Simulation summary

With r²SCAN, we obtain for substitutional silver on the copper site (AgCu) in Ni₃Cu₃Sn₂ [#187] (doped with 16.7% silver) a DOS near E_F (about ±0.4 eV) of 0.507 states/eV per atom.
Calculations on TeSe₃ [#65] with GGA-PBEsol yield a DOS near E_F (about ±0.4 eV) of 0.546 states/eV per atom.
Calculations on Au substituting for Ni in C16 Zr2Ni [I4/mcm] (1 in 8) with GGA-PBE yield a DOS near E_F (about ±0.4 eV) of 1.196 states/eV per atom.
Calculations on a neutral strontium-site vacancy (VSr) in SrGa₂ [#191] (calculated in a cell of 24 atoms) with r²SCAN yield a DOS near E_F (about ±0.4 eV) of 0.458 states/eV per atom.
With GGA-PBEsol, we obtain for substitutional antimony on the tellurium site (SbTe) in ordered SnS₁.₅Te₀.₅ [#156] (site fraction 1/4) a DOS near E_F (about ±0.4 eV) of 0.282 states/eV per atom.
Calculations on substitutional phosphorus on the carbon site (PC) (3-fold site) in SnSi₂CGe₂ [#1] (site fraction 1/6) with LDA yield a DOS near E_F (about ±0.4 eV) of 0.153 states/eV per atom.
With GGA-PBE, we obtain for a neutral Ta vacancy in TaCo2 [R-3m] (under +1% of biaxial strain in the (111) plane, 24-atom cell) a DOS near E_F (about ±0.4 eV) of 1.401 states/eV per atom, a spin polarization around the Fermi energy of -17.94 %, a total spin magnetic moment of the cell of 6.079 Bohr magnetons and a largest on-site spin moment of 0.602 Bohr magnetons.
Calculations on Ta5NbN6 [P-62m] with GGA-PBE yield a DOS near E_F (about ±0.4 eV) of 0.120 states/eV per atom.
Calculations on SrLaCuO₄ [#107] with GGA-PBE yield a DOS near E_F (about ±0.4 eV) of 0.248 states/eV per atom.
With GGA-PBEsol, we obtain for a neutral nitrogen-site vacancy (VN) (4-fold site) in BiTaN₂S [#187] (calculated in a cell of 30 atoms) a DOS near E_F (about ±0.4 eV) of 0.241 states/eV per atom.
Calculations on Ca₆Cu₃Al₂₀Sn [#35] with r²SCAN yield a DOS near E_F (about ±0.4 eV) of 0.242 states/eV per atom.
Calculations on substitutional arsenic on the silicon site (AsSi) in tetragonal WSi₂ (doped with 25% arsenic) with GGA-PBE yield a DOS near E_F (about ±0.4 eV) of 0.271 states/eV per atom.
Calculations on a neutral Ni-on-Si antisite (next to 1 Co and 3 Ni) in CoNiSi4 [P-1] (36-atom cell) with GGA-PBE yield a DOS near E_F (about ±0.4 eV) of 0.312 states/eV per atom.
Calculations on a neutral rhodium-site vacancy (VRh) in RuRhAl [#107] (calculated in a cell of 27 atoms) with SCAN yield a DOS near E_F (about ±0.4 eV) of 1.119 states/eV per atom.
With GGA-PBE, we obtain for Sr2AsH [P4/mmm] (under -1% of biaxial strain in the (001) plane (on the ordered crystal's own axes)) a DOS near E_F (about ±0.4 eV) of 0.045 states/eV per atom.
With GGA-PBE, we obtain for Si₇C [#215] a DOS near E_F (about ±0.4 eV) of 0.064 states/eV per atom.
Calculations on substitutional manganese on the tungsten site (MnW) in WMoCuAl₅ [#123] (site fraction 1/4) with optB86b-vdW yield a DOS near E_F (about ±0.4 eV) of 0.225 states/eV per atom, a spin polarization around the Fermi energy of 4.73 %, a total spin magnetic moment of the cell of 1.247 Bohr magnetons and a largest on-site spin moment of 1.685 Bohr magnetons.
Calculations on substitutional antimony on the sulfur site (SbS) (site 2 of 4) in Mo₃ReS₈ [#44] (doped with 12.5% antimony) with PBE+D3(BJ) (remark: doubtful: the average over energy may be far from the value at the Fermi level itself, and can even change the other way) yield a DOS near E_F (about ±0.4 eV) of 0.044 states/eV per atom.
Calculations on hexagonal Ti₃Sn with LDA yield a DOS near E_F (about ±0.4 eV) of 1.198 states/eV per atom.
With rVV10, we obtain for substitutional chlorine on the selenium site (ClSe) (3-fold site) in Cu₃Co₃S₄Se₂ [#156] (doped with 25% chlorine) (remark: doubtful) a DOS near E_F (about ±0.4 eV) of 0.752 states/eV per atom, a spin polarization around the Fermi energy of -8.04 %, a total spin magnetic moment of the cell of 3.493 Bohr magnetons and a largest on-site spin moment of 1.510 Bohr magnetons.
Calculations on substitutional zinc on the cobalt site (ZnCo) in CoAgAl₄ [#166] (site fraction 1/4) with GGA-PBE yield a DOS near E_F (about ±0.4 eV) of 0.458 states/eV per atom.
With r²SCAN+D3(BJ)-ATM, we obtain for Nb₂W₂MoS₁₀ [#8] a DOS near E_F (about ±0.4 eV) of 0.332 states/eV per atom.
Calculations on Ta substituting for Nb in NbWS4 [P-6m2] (11.1% Ta) with GFN1-xTB (tight binding) yield a DOS near E_F (about ±0.4 eV) of 0.477 states/eV per atom.
Calculations on substitutional zinc on the aluminum site (ZnAl) in YIrAl [#74] (doped with 12.5% zinc) with GGA-PBEsol yield a DOS near E_F (about ±0.4 eV) of 0.625 states/eV per atom.
With GGA-PBEsol, we obtain for Al₂Cu [#164] ((0001) biaxial strain ε = +2% (a {111} plane of the underlying cubic structure)) a DOS near E_F (about ±0.4 eV) of 0.299 states/eV per atom.
Calculations on substitutional bismuth on the selenium site (BiSe) in TaSeTe [#160] (doped with 8.33% bismuth) with rev-vdW-DF2 yield a DOS near E_F (about ±0.4 eV) of 0.551 states/eV per atom.
Calculations on CoCu₂Al [#166] with r²SCAN yield a DOS near E_F (about ±0.4 eV) of 0.468 states/eV per atom, a spin polarization around the Fermi energy of -35.44 % and a largest on-site spin moment of 1.973 Bohr magnetons.
With LDA, we obtain for L12 LaSn3 [Pm-3m] a DOS near E_F (about ±0.4 eV) of 0.562 states/eV per atom.
Calculations on Si substituting for Al (next to 6 Al, 3 Cu and 3 Rh) in RhCu2Al2 [R3m] (7.14% Si) with r²SCAN yield a DOS near E_F (about ±0.4 eV) of 0.446 states/eV per atom.
With rSCAN, we obtain for Li2CuO2 [Immm] (remark: doubtful) a DOS near E_F (about ±0.4 eV) of 0.441 states/eV per atom.
With WC, we obtain for substitutional bismuth on the germanium site (BiGe) in Ta₂W₃Ge₂Si₈ [#42] (doped with 25% bismuth) a DOS near E_F (about ±0.4 eV) of 0.258 states/eV per atom.
Calculations on As substituting for Ge in CaPd2Ge2 [I4/mmm] (1 in 10) with r²SCAN yield a DOS near E_F (about ±0.4 eV) of 0.488 states/eV per atom.